Relaxed structures from a DFT study of interstitial C near the interface of amorphous Al2O3 on amorphous InGaZn4O7

They can include metastable forms and reference structures, such as a clean host or a free molecule. Learned potentials proposed many of the starting structures, and made any amorphous part.

A periodic cell (Al52CGa11In11O155Zn44, charge +1, net moment 1 μB), relaxed in r2SCAN:
274
Lattice="11 0 0 0 11 0 0 0 25.5228" pbc="T T T"
Al 3.705 1.457 0.006
Zn 0.606 1.314 0.305
Al 10.716 4.564 0.316
O 8.645 7.735 0.263
Zn 5.155 8.618 0.431
Ga 6.659 0.468 0.541
O 6.107 4.369 0.479
Zn 2.205 7.087 0.471
Zn 10.567 7.929 0.617
O 7.004 9.684 0.574
O 3.281 8.898 0.778
In 7.798 5.722 0.896
O 2.996 5.641 1.405
Zn 8.682 2.197 1.546
O 6.08 7.192 1.453
O 4.093 1.945 1.654
O 10.491 1.518 1.878
O 6.895 1.321 2.142
O 10.913 4.456 2.097
O 0.935 7.619 2.107
In 7.78 8.43 2.19
O 7.912 3.85 2.269
Zn 4.504 6.487 2.389
In 5.8 3.177 2.486
Zn 1.41 5.646 2.608
O 8.724 6.549 2.65
Zn 2.464 8.944 2.701
O 1.783 10.734 2.828
Zn 10.846 10.853 2.871
Ga 3.142 0.995 3.008
O 9.607 9.333 2.97
Zn 0.405 2.779 3.184
O 4.918 4.883 3.386
Zn 10.585 7.696 3.626
O 3.859 7.902 3.626
O 7.013 9.581 3.696
O 2.253 2.461 3.762
In 9.031 4.78 3.791
O 4.467 10.994 3.788
Zn 6.392 0.571 3.896
O 5.54 2.467 4.489
O 2.001 5.479 4.473
Zn 5.304 8.957 4.485
Ga 8.73 10.013 4.639
O 10.362 0.15 4.817
O 10.311 3.334 4.761
In 3.45 3.854 4.764
Zn 5.781 5.786 4.898
O 1.011 8.408 4.878
O 10.042 6.305 5.079
Zn 2.674 7.301 5.106
O 7.753 0.434 5.384
O 7.614 5.048 5.362
Zn 1.021 10.321 5.444
O 6.415 7.429 5.598
Zn 4.389 0.618 5.666
In 0.462 4.821 5.819
O 9.012 8.637 5.823
Zn 9.517 1.596 5.927
Ga 8.184 6.887 5.967
O 4.725 4.676 6.149
O 2.547 0.292 6.181
In 6.523 3.268 6.249
O 5.081 9.804 6.226
O 1.972 3.592 6.681
In 10.83 7.936 6.666
O 3.361 7.733 6.849
Zn 6.704 10.814 6.934
O 5.491 1.47 7.084
Zn 1.624 1.673 7.061
O 8.282 2.477 7.164
Zn 5.463 8.183 7.28
O 0.872 9.548 7.43
Zn 3.019 9.638 7.357
O 0.68 6.172 7.488
O 10.802 1.498 7.595
O 8.822 6.903 7.771
Zn 4.753 5.124 8.029
O 6.31 4.031 8.28
Zn 2.457 6.824 8.253
O 6.816 9.585 8.422
Zn 9.783 2.884 8.54
Ga 2.058 3.861 8.549
Zn 4.308 1.2 8.586
O 5.662 6.766 8.563
Zn 0.121 10.857 8.64
Zn 7.067 2.321 8.799
O 2.659 2.152 8.946
Zn 7.36 5.631 8.887
Zn 10.309 5.729 8.957
O 3.936 10.316 8.95
O 3.19 5.141 9.184
In 8.422 8.512 9.196
O 0.468 4.001 9.43
O 8.861 4.479 9.35
O 9.596 10.155 9.705
O 2.417 7.75 9.882
O 5.754 1.387 9.955
O 8.637 2.042 10.073
Zn 5.754 10.224 10.067
O 10.469 7.171 10.252
O 1.229 10.987 10.26
Zn 5.571 7.3 10.412
O 7.572 7.077 10.453
In 2.903 9.629 10.694
Ga 8.623 0.378 10.829
In 2.189 1.718 10.995
Ga 8.477 3.685 11.091
Ga 1.112 7.284 11.052
Zn 3.505 5.13 11.219
O 6.655 3.913 11.345
O 4.816 8.859 11.276
O 7.249 10.33 11.322
Ga 5.474 2.48 11.382
Zn 0.456 4.402 11.377
Zn 10.861 10.028 11.411
O 3.784 3.213 11.652
Zn 9.029 6.94 11.739
O 3.5 0.332 11.849
O 9.654 4.947 11.837
O 4.97 6.147 11.949
O 1.729 5.785 12.046
O 1.219 8.823 12.059
O 9.816 0.419 12.221
O 0.78 2.674 12.193
Zn 6.506 5.316 12.745
O 9.401 8.618 12.686
O 8.48 2.638 12.853
Zn 4.747 7.833 12.981
Zn 7.76 9.568 13.01
O 5.679 1.61 13.114
Ga 10.214 2.002 13.141
Al 4.171 0.53 13.432
O 8.017 6.197 13.63
Zn 0.028 8.57 13.677
Zn 9.686 5.267 13.777
Zn 4.291 3.308 13.889
O 3.016 7.52 13.865
Al 1.999 6.073 13.98
Ga 7.124 2.449 14.064
Zn 1.627 2.639 14.153
O 2.705 4.433 14.22
O 0.227 6.645 14.221
O 6.327 8.251 14.159
O 6.182 4.08 14.312
O 4.244 9.957 14.317
O 0.245 1.236 14.418
O 3.278 1.647 14.376
O 10.494 3.692 14.38
O 7.186 10.588 14.588
Al 2.868 8.912 14.909
O 1.242 9.6 14.851
Al 7.601 7.277 14.972
Al 5.788 9.694 15.254
Al 0.357 10.973 15.539
O 7.778 1.877 15.71
O 9.081 7.777 15.832
Al 8.118 0.173 15.92
O 9.694 10.399 15.914
Al 5.875 4.739 16.029
O 4.38 5.726 15.98
O 1.839 6.031 16
Al 0.168 6.692 16.041
O 4.546 3.276 16.101
Al 10.717 3.745 16.09
Al 2.972 4.437 16.094
O 1.469 3.255 16.236
O 6.945 6.325 16.317
O 5.274 0.093 16.536
O 10.069 5.393 16.573
O 3.206 8.415 16.567
O 6.421 8.902 16.729
Al 4.727 1.735 16.922
Al 9.727 8.953 16.929
O 7.327 4.102 17.018
O 0.833 0.489 17.079
O 0.322 8.18 17.063
O 9.816 2.806 17.21
Al 3.476 6.526 17.332
Al 8.434 5.412 17.444
Al 1.554 1.969 17.473
Al 7.905 2.466 17.487
O 7.725 0.072 17.686
Al 6.421 7.498 17.833
Al 1.918 8.662 17.773
O 3.226 1.488 17.856
O 3.078 4.737 17.889
Al 6.067 10.296 17.985
O 6.05 2.25 18.065
O 5.006 6.591 18.404
O 2.392 7.209 18.596
O 9.383 9.354 18.63
O 7.78 6.633 18.662
O 2.179 10.013 18.832
O 1.032 2.937 18.865
O 9.136 4.577 19.026
O 8.725 1.915 19.092
Al 10.135 3.059 19.05
O 5.946 8.871 19.089
Al 8.904 0.139 19.208
Al 3.266 0.355 19.231
O 5.035 0.205 19.396
Al 2.374 4.178 19.358
Al 5.476 2.996 19.501
O 3.753 3.004 19.998
O 1.072 5.289 20.04
Al 5.094 5.963 20.031
Al 9.893 8.346 19.978
O 6.209 4.565 20.058
Al 8.236 5.613 20.111
O 0.624 8.379 20.141
O 10.605 0.223 20.232
Al 1.972 6.976 20.294
Al 1.095 10.112 20.375
O 7.697 10.902 20.513
O 3.473 5.624 20.569
Al 5 8.688 20.568
O 9.41 6.8 20.705
O 2.332 0.416 20.758
Al 6.074 0.439 20.923
O 10.511 3.002 20.922
O 6.022 2.245 21.045
O 3.266 8.389 20.964
O 5.806 7.159 21.183
Al 0.493 4.377 21.395
O 9.228 9.111 21.441
Al 10.766 1.397 21.644
O 5.319 9.996 21.674
Al 3.839 2.759 21.788
O 7.898 5.093 21.831
Al 6.518 3.841 21.889
O 2.186 3.72 21.998
O 1.78 6.699 22.11
Al 8.387 10.509 22.137
Al 9.094 7.542 22.276
O 4.787 4.16 22.416
Al 3.259 5.404 22.418
O 0.871 10.087 22.381
Al 2.344 0.31 22.552
O 9.322 1.015 22.577
O 3.948 1.198 22.613
Al 2.907 8.121 22.734
O 10.614 4.96 22.832
O 6.851 0.358 22.931
O 1.096 1.629 22.906
O 4.137 6.862 23.127
Al 5.884 7.193 23.075
O 7.644 3.198 23.193
O 7.67 7.47 23.233
Al 8.885 4.529 23.285
O 10.491 7.654 23.309
Al 5.102 10.558 23.384
O 3.269 9.883 23.461
Al 7.993 1.562 23.625
Al 10.693 9.412 23.589
Al 0.794 6.422 23.658
Al 1.676 3.218 23.787
O 8.903 9.796 23.79
O 2.163 5.093 23.948
O 5.823 8.829 24.043
O 1.926 7.931 24.254
O 6.216 5.809 24.405
Al 7.709 8.75 24.613
O 3.172 2.853 24.665
O 5.099 0.456 25.022
O 0.434 3.142 25.075
O 9.082 4.683 25.064
C 5.462 5.019 25.091
Al 2.197 9.649 25.061
O 0.348 9.66 25.229
O 8.083 1.407 25.334
Zn 3.544 4.678 25.308
O 2.265 0.431 25.406
O 0.321 6.165 25.404

A periodic cell (Al52CGa11In11O155Zn44, charge -1, net moment 1 μB), relaxed in r2SCAN:
274
Lattice="11 0 0 0 11 0 0 0 25.5228" pbc="T T T"
O 5.473 3.907 0.141
Zn 3.494 4.369 0.062
O 8.53 7.78 0.139
Ga 6.54 0.513 0.413
Zn 0.519 1.359 0.354
Al 10.63 4.598 0.417
Zn 2.181 7.024 0.446
Zn 5.04 8.62 0.364
Zn 10.471 7.9 0.505
O 6.97 9.758 0.543
In 7.523 5.827 0.687
O 3.164 8.876 0.755
O 2.961 5.604 1.427
O 5.963 7.227 1.405
O 3.942 1.874 1.622
Zn 8.68 2.268 1.881
O 6.897 1.368 1.999
O 10.465 1.534 2.006
O 7.734 3.966 2.101
O 0.873 7.615 2.091
In 7.73 8.475 2.121
O 10.81 4.5 2.197
In 5.674 3.22 2.283
Zn 4.442 6.515 2.401
O 8.604 6.58 2.495
Zn 1.348 5.69 2.634
Zn 2.388 8.92 2.662
O 1.733 10.709 2.891
Zn 10.807 10.843 2.92
Ga 3.077 0.978 3.03
O 9.548 9.348 2.981
Zn 0.372 2.807 3.274
O 4.846 4.887 3.349
Zn 10.546 7.725 3.588
O 3.802 7.927 3.624
In 8.94 4.857 3.662
O 6.964 9.621 3.651
O 4.449 0.012 3.776
Zn 6.368 0.645 3.817
O 2.213 2.453 3.802
O 5.604 2.498 4.353
Zn 5.263 8.999 4.446
O 1.933 5.5 4.492
Ga 8.666 10.021 4.639
O 10.174 3.363 4.753
In 3.396 3.889 4.751
Zn 5.755 5.782 4.839
O 10.318 0.142 4.857
O 0.964 8.427 4.874
O 9.952 6.368 5.014
Zn 2.625 7.319 5.107
O 7.579 5.059 5.303
O 7.702 0.467 5.35
Zn 1.004 10.338 5.437
Zn 4.357 0.627 5.641
O 6.372 7.436 5.553
In 0.353 4.838 5.815
Zn 9.474 1.623 5.909
Ga 8.146 6.897 5.927
O 8.928 8.688 5.886
O 4.714 4.672 6.115
O 2.52 0.309 6.178
In 6.512 3.268 6.179
O 5.045 9.812 6.215
In 10.783 7.98 6.644
O 1.921 3.623 6.673
O 3.33 7.743 6.848
Zn 6.665 10.84 6.904
O 5.442 1.504 7.034
Zn 1.587 1.704 7.031
O 8.243 2.477 7.168
Zn 5.42 8.174 7.235
Zn 2.998 9.655 7.349
O 0.86 9.559 7.44
O 0.623 6.214 7.471
O 10.775 1.514 7.601
O 8.755 6.875 7.75
Zn 4.732 5.139 7.992
O 6.297 4.055 8.238
Zn 2.405 6.832 8.241
O 6.78 9.636 8.414
Zn 9.755 2.904 8.529
Ga 2.034 3.874 8.539
O 5.641 6.785 8.545
Zn 4.284 1.228 8.56
Zn 0.103 10.874 8.638
Zn 7.043 2.355 8.786
Zn 7.348 5.641 8.844
O 2.631 2.164 8.943
O 3.911 10.344 8.943
Zn 10.292 5.741 8.95
In 8.377 8.524 9.122
O 3.178 5.152 9.169
O 0.457 4.03 9.442
O 8.842 4.492 9.364
O 9.567 10.148 9.695
O 5.732 1.415 9.936
O 2.417 7.742 9.886
O 8.62 2.056 10.082
Zn 5.731 10.249 10.062
O 10.479 7.155 10.272
O 1.2 10.988 10.271
O 7.564 7.11 10.435
Zn 5.562 7.308 10.397
In 2.882 9.637 10.678
Ga 8.603 0.381 10.812
In 2.176 1.724 10.992
Ga 8.468 3.696 11.1
Ga 1.121 7.274 11.067
Zn 3.508 5.135 11.203
O 4.798 8.866 11.26
O 7.21 10.378 11.342
Ga 5.461 2.481 11.389
O 6.648 3.911 11.359
Zn 0.445 4.417 11.385
Zn 10.822 9.988 11.396
O 3.772 3.22 11.634
Zn 9.018 6.961 11.721
O 3.504 0.335 11.828
O 9.641 4.954 11.857
O 4.97 6.158 11.948
O 1.739 5.785 12.075
O 1.22 8.822 12.062
O 9.8 0.411 12.204
O 0.747 2.673 12.184
O 9.415 8.638 12.681
Zn 6.503 5.319 12.755
O 8.478 2.651 12.897
Zn 4.742 7.855 12.967
Zn 7.759 9.583 13.004
O 5.664 1.613 13.131
Ga 10.198 1.979 13.126
Al 4.138 0.55 13.426
O 8.013 6.227 13.626
Zn 0.037 8.585 13.69
Zn 9.683 5.296 13.796
Zn 4.291 3.297 13.922
O 3.032 7.535 13.895
Al 2.025 6.078 14.009
Ga 7.117 2.432 14.104
Zn 1.576 2.692 14.147
O 6.34 8.317 14.105
O 2.717 4.437 14.248
O 3.206 1.682 14.299
O 6.174 4.074 14.311
O 0.255 6.673 14.262
O 4.233 9.995 14.337
O 10.548 3.751 14.4
O 0.194 1.269 14.451
O 7.218 10.624 14.602
O 1.253 9.634 14.842
Al 2.872 8.93 14.942
Al 7.568 7.31 14.965
Al 5.793 9.752 15.237
Al 0.377 0.001 15.561
O 7.792 1.885 15.763
O 9.021 7.822 15.853
Al 8.134 0.179 15.962
Al 5.888 4.753 16.029
O 4.357 5.689 16.007
O 1.865 6.014 16.042
O 9.722 10.425 15.959
O 4.592 3.243 16.137
Al 10.756 3.774 16.113
Al 2.997 4.398 16.133
Al 0.225 6.694 16.079
O 6.836 6.357 16.242
O 1.491 3.255 16.271
O 5.304 0.17 16.554
O 10.106 5.423 16.605
O 3.191 8.422 16.594
O 6.337 8.891 16.692
Al 9.733 8.957 16.949
O 7.39 4.142 16.952
O 0.923 0.511 17.078
Al 4.831 1.799 17.108
O 0.338 8.196 17.061
O 9.855 2.844 17.24
Al 3.461 6.474 17.373
Al 1.61 1.992 17.529
Al 7.939 2.529 17.517
Al 8.493 5.406 17.495
O 7.711 10.998 17.703
Al 6.367 7.449 17.784
Al 1.929 8.659 17.825
O 3.09 4.684 17.936
O 3.278 1.555 17.955
Al 6.043 10.248 17.957
O 6.156 2.346 18.219
O 4.978 6.536 18.438
O 7.721 6.595 18.582
O 2.379 7.174 18.612
O 9.456 9.405 18.641
O 1.096 2.925 18.941
O 2.244 10.021 18.862
O 5.87 8.822 19.044
O 8.761 1.876 19.086
Al 10.167 3.07 19.07
O 9.137 4.572 19.058
Al 8.893 0.104 19.205
O 5.075 0.186 19.331
Al 3.309 0.376 19.279
Al 2.505 4.17 19.475
Al 5.8 3.019 19.802
Al 9.962 8.5 20.049
O 6.453 4.653 20.085
O 1.108 5.269 20.067
Al 8.165 5.609 20.134
Al 5.168 5.865 20.058
O 0.687 8.401 20.124
O 10.641 0.219 20.216
O 4.013 2.99 20.184
Al 1.948 6.956 20.314
Al 1.147 10.135 20.401
O 9.302 6.988 20.451
Al 4.928 8.559 20.511
O 7.708 10.623 20.479
O 3.543 5.497 20.627
Al 6.074 0.203 20.845
O 2.36 0.448 20.788
O 10.478 3.032 20.902
O 3.212 8.271 20.951
O 6.338 1.991 21.143
O 5.798 7.119 21.16
Al 0.534 4.328 21.407
Al 10.654 1.415 21.603
O 5.125 9.903 21.592
O 9.527 9.159 21.655
Al 3.811 2.765 21.954
O 2.18 3.687 22.022
O 8.413 5.523 22.027
O 1.778 6.607 22.13
O 9.035 1.142 22.245
Al 9.006 7.279 22.181
Al 8.351 10.409 22.191
O 0.899 10.056 22.355
Al 3.257 5.398 22.518
Al 2.253 0.327 22.59
Al 7.442 1.841 22.597
O 3.902 1.163 22.676
Al 2.899 8.083 22.737
O 6.706 0.195 22.797
O 4.649 4.115 22.798
O 0.94 1.636 22.904
O 7.599 7.981 22.948
O 10.812 4.683 23.003
O 4.164 6.868 23.137
Al 5.934 7.25 23.053
O 7.444 3.441 23.332
O 10.403 7.451 23.271
Al 4.978 10.504 23.325
Al 8.942 4.558 23.37
Al 10.573 9.284 23.38
O 3.189 9.843 23.454
Al 0.803 6.352 23.698
Al 1.506 3.302 23.814
O 8.917 9.992 23.874
Al 5.958 4.284 23.995
O 2.23 5.087 24.055
O 5.71 8.87 24.066
O 6.494 5.929 24.176
O 1.899 7.851 24.226
Al 7.662 8.9 24.542
O 2.998 2.749 24.639
C 7.986 1.42 24.787
O 4.958 0.401 24.987
Al 2.057 9.577 25.008
O 9.04 4.745 25.125
O 0.241 9.507 25.082
O 0.435 3.196 25.246
O 8.998 1.819 25.281
O 2.097 0.358 25.38
O 0.302 6.146 25.446
Al 3.554 1.364 25.5

A periodic cell (Al52CGa11In11O155Zn44, charge -1, net moment 1 μB), relaxed in r2SCAN:
274
Lattice="11 0 0 0 11 0 0 0 25.5228" pbc="T T T"
Al 3.639 1.35 0.034
O 8.553 7.737 0.14
Zn 3.06 4.401 0.182
Zn 0.548 1.318 0.277
Al 10.681 4.56 0.345
Zn 5.063 8.642 0.4
Ga 6.605 0.504 0.516
Zn 2.168 7.097 0.503
Zn 10.492 7.893 0.468
O 5.421 4.022 0.564
In 7.59 5.797 0.632
O 7.017 9.734 0.585
O 3.18 8.896 0.795
O 5.979 7.167 1.376
Zn 8.584 2.275 1.499
O 2.928 5.66 1.508
O 3.951 1.86 1.698
O 10.386 1.526 1.828
O 7.664 3.938 2.071
O 10.838 4.451 2.121
O 0.844 7.62 2.082
In 7.731 8.41 2.133
O 6.843 1.316 2.158
Zn 4.502 6.467 2.436
O 8.64 6.523 2.471
In 5.678 3.09 2.634
Zn 1.275 5.701 2.674
Zn 2.379 8.922 2.701
Zn 10.717 10.881 2.848
O 9.522 9.33 2.985
O 1.664 10.697 2.959
Ga 3.038 0.953 3.071
Zn 0.306 2.765 3.193
O 4.807 4.846 3.448
In 8.882 4.799 3.647
Zn 10.513 7.703 3.586
O 3.785 7.873 3.631
O 6.948 9.483 3.703
Zn 6.339 0.432 3.835
O 2.147 2.445 3.787
O 4.403 10.93 3.772
O 1.866 5.484 4.518
Zn 5.213 8.936 4.501
O 5.362 2.388 4.596
O 10.138 3.339 4.699
Ga 8.674 9.985 4.657
O 10.296 0.147 4.817
In 3.3 3.86 4.84
O 0.954 8.414 4.846
Zn 5.684 5.775 4.945
O 9.887 6.344 5.008
Zn 2.598 7.281 5.119
O 7.668 0.412 5.348
O 7.518 5.001 5.294
Zn 1.038 10.362 5.327
Zn 4.399 0.691 5.646
O 6.363 7.409 5.625
In 0.273 4.816 5.826
Zn 9.449 1.612 5.889
Ga 8.144 6.87 5.948
O 8.935 8.674 5.925
O 2.541 0.343 6.129
O 4.643 4.658 6.193
O 5.016 9.817 6.232
In 6.467 3.271 6.265
In 10.81 8.008 6.637
O 1.866 3.605 6.672
O 3.32 7.734 6.842
Zn 6.661 10.8 6.931
Zn 1.559 1.67 7.03
O 5.498 1.461 7.154
O 8.23 2.467 7.158
Zn 5.414 8.18 7.29
Zn 3.01 9.672 7.305
O 0.884 9.601 7.389
O 0.598 6.223 7.46
O 10.746 1.503 7.586
O 8.712 6.832 7.771
Zn 4.702 5.117 8.067
Zn 2.393 6.827 8.236
O 6.268 4.027 8.303
O 6.761 9.579 8.427
Zn 9.725 2.893 8.519
Ga 2.001 3.859 8.538
Zn 4.256 1.198 8.602
O 5.604 6.765 8.582
Zn 0.093 10.863 8.621
Zn 7.005 2.29 8.79
O 2.606 2.151 8.934
Zn 7.32 5.628 8.876
Zn 10.259 5.734 8.933
O 3.895 10.312 8.945
In 8.38 8.493 9.143
O 3.123 5.142 9.193
O 0.421 4.016 9.428
O 8.82 4.476 9.366
O 9.558 10.137 9.678
O 2.384 7.742 9.875
O 5.704 1.377 9.982
O 8.59 2.037 10.07
Zn 5.717 10.226 10.076
O 10.444 7.154 10.258
O 1.187 10.982 10.257
Zn 5.544 7.3 10.424
O 7.542 7.093 10.457
In 2.863 9.625 10.68
Ga 8.594 0.365 10.805
In 2.157 1.714 10.99
Ga 8.447 3.68 11.093
Ga 1.089 7.271 11.053
Zn 3.478 5.124 11.227
O 4.777 8.86 11.276
O 7.214 10.343 11.332
Ga 5.444 2.48 11.402
O 6.63 3.905 11.369
Zn 0.42 4.411 11.368
Zn 10.812 9.989 11.385
O 3.75 3.207 11.631
Zn 9.002 6.949 11.734
O 3.467 0.323 11.845
O 9.62 4.942 11.851
O 4.947 6.143 11.965
O 1.706 5.784 12.063
O 1.198 8.817 12.05
O 9.795 0.412 12.191
O 0.738 2.675 12.177
O 9.402 8.636 12.673
Zn 6.494 5.318 12.758
O 8.466 2.636 12.884
Zn 4.734 7.844 12.982
Zn 7.749 9.574 13.006
O 5.651 1.609 13.14
Ga 10.191 1.979 13.12
Al 4.125 0.546 13.431
O 8.009 6.226 13.623
Zn 0.023 8.592 13.681
Zn 9.674 5.283 13.787
Zn 4.292 3.296 13.938
O 3.006 7.54 13.872
Al 1.996 6.083 13.995
Ga 7.114 2.428 14.1
Zn 1.578 2.687 14.136
O 6.335 8.308 14.112
O 2.713 4.443 14.22
O 0.218 6.676 14.232
O 3.21 1.677 14.325
O 6.182 4.073 14.314
O 4.229 9.989 14.334
O 0.202 1.255 14.425
O 10.53 3.734 14.391
O 7.217 10.615 14.599
O 1.242 9.629 14.841
Al 2.861 8.928 14.926
Al 7.576 7.309 14.964
Al 5.789 9.748 15.238
Al 0.366 -0.001 15.551
O 7.792 1.881 15.755
O 9.033 7.823 15.855
Al 8.128 0.175 15.961
Al 5.888 4.765 16.026
O 4.362 5.714 15.97
O 1.838 6.032 15.985
O 9.715 10.42 15.954
O 4.588 3.263 16.132
Al 10.753 3.773 16.103
Al 2.98 4.436 16.101
Al 0.193 6.709 16.051
O 1.491 3.262 16.245
O 6.86 6.354 16.245
O 5.327 0.157 16.537
O 10.102 5.419 16.59
O 3.192 8.426 16.576
O 6.341 8.889 16.695
O 7.381 4.138 16.969
Al 9.729 8.964 16.963
O 0.892 0.525 17.067
Al 4.825 1.785 17.054
O 0.33 8.194 17.064
O 9.846 2.849 17.228
Al 3.493 6.51 17.352
Al 1.611 1.994 17.5
Al 7.949 2.522 17.506
Al 8.507 5.39 17.496
O 7.731 10.998 17.711
Al 6.415 7.457 17.788
Al 1.923 8.66 17.806
O 3.277 1.516 17.897
O 3.068 4.744 17.88
Al 6.068 10.24 17.961
O 6.152 2.312 18.178
O 5.011 6.56 18.406
O 7.767 6.599 18.58
O 2.413 7.202 18.6
O 9.467 9.414 18.665
O 2.212 10.032 18.831
O 1.087 2.941 18.899
O 8.769 1.891 19.083
Al 10.179 3.065 19.073
O 9.155 4.568 19.064
O 5.993 8.818 19.077
Al 8.925 0.127 19.221
Al 3.318 0.344 19.225
O 5.072 0.112 19.316
Al 2.495 4.194 19.41
Al 5.713 3.085 19.68
O 3.906 3.098 19.999
O 6.439 4.674 20.048
O 1.134 5.285 20.044
Al 5.183 5.929 20.043
Al 8.189 5.616 20.129
O 0.729 8.402 20.145
Al 10.004 8.484 20.051
O 10.674 0.233 20.234
Al 2.033 6.962 20.309
Al 1.183 10.135 20.407
O 9.355 6.967 20.463
O 7.743 10.803 20.548
O 3.548 5.599 20.578
Al 5.041 8.639 20.56
Al 6.088 0.341 20.848
O 2.445 0.426 20.781
O 10.524 3.003 20.919
O 3.31 8.343 20.964
O 5.834 2.058 21.116
O 5.852 7.142 21.173
Al 0.604 4.311 21.372
Al 10.745 1.397 21.642
O 9.506 9.16 21.631
Al 4.12 2.623 21.748
O 5.301 9.977 21.662
O 2.241 3.695 21.983
O 8.369 5.539 22.023
O 1.84 6.643 22.119
Al 9.026 7.293 22.184
Al 8.391 10.449 22.213
Al 3.294 5.351 22.449
O 0.934 10.073 22.352
O 9.269 1.052 22.522
Al 2.34 0.305 22.586
O 4.726 4.125 22.554
Al 2.972 8.065 22.743
O 3.926 1.169 22.771
O 1.064 1.624 22.904
O 10.852 4.774 22.916
O 6.838 0.314 22.995
O 7.623 7.922 23.004
O 7.746 3.31 23.141
O 4.208 6.821 23.13
Al 5.962 7.215 23.08
Al 9.079 4.543 23.27
O 10.445 7.472 23.259
Al 6.231 4.214 23.421
Al 10.61 9.295 23.38
Al 5.066 10.542 23.388
O 3.254 9.829 23.46
Al 7.949 1.608 23.552
Al 1.664 3.224 23.721
Al 0.851 6.359 23.66
O 8.952 9.927 23.89
O 2.256 5.059 24.007
O 6.51 5.783 24.122
O 5.747 8.841 24.1
O 1.96 7.843 24.238
Al 7.684 8.883 24.563
O 3.12 2.798 24.735
Al 2.117 9.584 24.999
O 5.008 0.315 25.094
O 0.497 3.169 25.128
C 5.641 3.279 25.143
O 9.09 4.674 25.062
O 0.297 9.519 25.077
O 7.96 1.528 25.286
O 2.167 0.369 25.381
O 0.345 6.125 25.413
